First-principles data

| Compound | Symmetry | System | Method | Longest distance from O to its first shell of neighbours [Å] | Strain normal to the (010) plane [%] |
|---|---|---|---|---|---|
| fergusonite LaNbO4 | C2/c | +1% biaxial strain in the (010) plane | r²SCAN | 1.906 | -0.794 |